DFT results

Calculations on sulvanite-type copper vanadium telluride [P-43m] with HSE06 hybrid DFT yield a calculated band-gap energy of 1.2 eV.
With evGW0@r2SCAN, we obtain for orthorhombic SiGe [Imm2] (-0.8% biaxial strain in the (001) plane) a calculated Eg^dir of 0.887 eV.
Calculations on BeSn4SSe4 [R3m] (on the lattice of BeZn4SSe4) with DFT (PBEsol) yield a DOS within ~0.2 eV of EF of 0.465 states/eV per atom.
With DFT-LDA, we obtain for orthorhombic Y3GaO6 [Cmc2_1] an atomic volume of 13 Å3/atom.